Computed values

Task: estimate the HSE06 hybrid DFT result for Ir at the Ga position (Ir_Ga) in gallium arsenide (defect charge 0, total spin 1, approximate point group Cs) (remark: the ground state is unsure).
Answer: total spin population on the As atoms 0.71 electrons, total spin population on the Ga atoms 0.35 electrons and total spin population on the Ir atoms 0.94 electrons